First-principles data

WMoS3Se (P3m1) by PBE+D3(BJ) => orientationally averaged effective hole mass (harmonic average) 0.730 mₑ